DFT results

- AlN₅Ti₄ (R3̄m): r2SCAN atomic volume 9.3 Å^3/atom
- CrB-type BW: r2SCAN net spin moment 0.00 μ_B/atom
- ZnSnGe4As2 (P-4m2): r2SCAN+rVV10 mass density 5.43 g/cm^3, energy above the convex hull of competing phases 66 meV/atom, crystal binding energy relative to isolated atoms 3.50 eV atom⁻¹, total density of states (TDOS) at EF 0.04 per eV per atom
- HfOS (P213): r2SCAN ε∞ (r2SCAN) 6.55